With HISS+SOC, we obtain for the (100) surface of RuRh2Pt (I4/mmm) (7.6 Å film) a calculated electronic band gap of 0.00 eV.
Calculations on rhombohedral Ba1 Nb2 O8 Pb2 (R3m) with TM yield an orientationally averaged effective hole mass (harmonic average) of 1.104 m_e.
Calculations on a Pb atom occupying an Ag lattice site (Pb(Ag)) in tetragonal Ag1 Cu1 Ge1 Te4 Zn1 (I-4) (substituted fraction x = 1/4) with HSE06 yield a near-Fermi-level density of states (DOS, window half-width ≈ 0.4 eV) of 0.182 states/eV per atom.
With HSE06, we obtain for Au12In3Sb (Fmm2) a calculated electronic band gap of 0.00 eV.
With vdW-DF, we obtain for a neutral W vacancy (Vac(W)) in cubic V4 W1 Zr1 (F-43m) (supercell of 24 atoms) a near-Fermi-level density of states (DOS, window half-width ≈ 0.4 eV) of 1.299 states/eV per atom.
Calculations on cubic Co1 Ir1 Sc1 Zr1 (F-43m) with PBEsol yield a magnetization M of 0.22 Bohr magnetons per atom.
Calculations on monoclinic ordered SrPb2I5.5Br0.5 (Pm) with r2SCAN+rVV10 yield an average electron effective mass of 0.38 m_e.
Calculations on tetragonal Cu1 Mg4 Ni1(101) (P4/mcc) (slab thickness = 8.0 Å) with LDA (remark: doubtful: it includes the strain energy of another functional's geometry) yield a surface energy σ of 1.14 J/m2.
With GAM, we obtain for a Se atom occupying a S lattice site (Se(S)) in tetragonal Ag2 Ge1 Hg1 S4 (I-42m) (substituted fraction x = 1/16) a calculated max. energy gap near EF of 0.547 eV and a calculated energy gap between occupied and unoccupied states of 0.547 eV.
Calculations on orthorhombic Mo4 Ta1 W1(100) (Cmmm) (slab thickness = 6.7 Å) with r2SCAN yield a workfunction of 4.73 eV.
With r2SCAN+SOC, we obtain for the (10-10) surface of Mo2PtC (P-3m1) (10.0 Å film) a workfunction of 4.16 eV.
With HSE06, we obtain for trigonal Al2 C2 Cr1 Zr3 (P3m1) a near-Fermi-level density of states (DOS, window half-width ≈ 0.4 eV) of 0.267 states/eV per atom, a DOS spin polarization near EF of -6.05 % and a maximum atom-resolved spin moment of 2.489 μ_B.